{"formula": "Ir₂SmGe₂", "sg": "I4/mmm, No. 139", "xc": "LDA+U", "D(E) averaged from about 0.2 eV below to about 0.2 eV above EF [states/eV per atom]": 0.430, "spin polarisation of the electronic states near the Fermi level [%]": 26.52, "largest atomic spin magnetic moment [μ_B]": 5.674}
{"formula": "Mo₂Zr₂CN", "sg": "P2/m, No. 10", "xc": "SG4", "ΔEf [eV/atom]": -0.70}
{"formula": "LaReSi2", "sg": "Cmcm", "xc": "PBEsol", "volume [Å³ per atom]": 19.0}
{"formula": "Li3Ag3Sb2O8", "sg": "R3", "xc": "PBEsol", "density ρ [g/cm^3]": 5.693, "average nearest-neighbor distance ⟨dNN⟩ [Å]": 1.995, "unit cell dimension a [Å]": 8.564, "c-axis lattice parameter [Å]": 9.862, "mean separation ⟨d⟩ between silver and its 4 closest neighbors [Å]": 2.338, "mean separation ⟨d⟩ between lithium and its 4 closest neighbors [Å]": 2.091}
{"formula": "TaP", "sg": "I4₁md, No. 109", "xc": "PBEsol", "ΔEf [eV/atom]": -1.03}
{"formula": "ordered Cd₀.₈Zn₀.₂S₀.₂Te₀.₈", "sg": "R3m, No. 160", "xc": "r2SCAN+SOC", "volume [Å³ per atom]": 31.8}
{"formula": "BaCuAl3", "sg": "I4mm", "xc": "r2SCAN+SOC", "volume [Å³ per atom]": 22.0}
{"formula": "FeLaBa₂O₆", "sg": "Fm3̄m, No. 225", "xc": "PBEsol+U", "remark": "not the ground state; without LO-TO splitting", "highest optical phonon frequency at Γ [1/cm]": 651}